We ran transition-state theory on r²SCAN+rVV10 on the reaction O-H* + HfCp2Cl2 → O-Hf(C5H5)2Cl* + HCl (HfCp2Cl2 = dichlorobis(cyclopentadienyl)hafnium) on a-SiO$_2$ with a surface OH coverage of 4.1 per nm² (1.45 nm² cell, gas at 10 Pa) (remark: this method missed its lab check on sticking probabilities; a lower path may exist; one patch of a glass that a learned potential made; the adsorbed and transition states count from slightly different forms of the surface; the slab has a lower form) and found that its log10 of the net rate per site in s⁻¹ at 150 °C, for this reaction in the absence of competing ones is 1.7, its log10 of the net rate per site in s⁻¹ at 250 °C, for this reaction in the absence of competing ones is 1.1, its log10 of the net rate per site in s⁻¹ at 350 °C, for this reaction in the absence of competing ones is 0.4 and its log10 of the net rate per site in s⁻¹ at 450 °C, for this reaction in the absence of competing ones is -0.1.